{"formula": "Ta9Fe21Al10", "sg": "P4/mmm", "xc": "r2SCAN+DMFT at 600 K with a fixed double counting", "remark": "sensitive to the assumed scattering", "S²σ (paramagnetic, DMFT, T = 600 K) [μW/(cm K²)]": 2.8}
{"formula": "Ba3PbNiCrRe2O12", "sg": "R3m, #160", "case": "double counting: following, bands: r2scan, kelvin: 600", "xc": "r2SCAN+DMFT at 600 K", "remark": "with mostly assumed scattering", "S²σ (paramagnetic, DMFT, T = 600 K) [μW/(cm K²)]": 2.3, "κe(600 K) from paramagnetic DMFT [W m-1 K-1]": 3.8}
{"formula": "Ti4V4Fe15Si9", "sg": "F-43m, #216", "xc": "r2SCAN+DMFT at 600 K with a fixed double counting", "S²σ (paramagnetic, DMFT, T = 600 K) [μW/(cm K²)]": 25.0}
{"formula": "MnNi8", "sg": "I4/mmm", "case": "double counting: fixed, bands: r2scan, kelvin: 600", "xc": "r2SCAN+DMFT at 600 K with a fixed double counting", "remark": "sensitive to the assumed scattering", "S²σ (paramagnetic, DMFT, T = 600 K) [μW/(cm K²)]": 2.3}
{"formula": "ZrCo3Ge2", "sg": "C2/m, #12", "xc": "r2SCAN+DMFT at 600 K with a fixed double counting", "remark": "with mostly assumed scattering", "S²σ (paramagnetic, DMFT, T = 600 K) [μW/(cm K²)]": 0.0, "κe(600 K) from paramagnetic DMFT [W m-1 K-1]": 10.1}
{"formula": "KBa2CrMo2O9", "sg": "P-3m1", "case": "double counting: following, bands: r2scan, kelvin: 600", "xc": "r2SCAN+DMFT at 600 K", "remark": "with mostly assumed scattering", "S²σ (paramagnetic, DMFT, T = 600 K) [μW/(cm K²)]": 7.7, "κe(600 K) from paramagnetic DMFT [W m-1 K-1]": 5.3}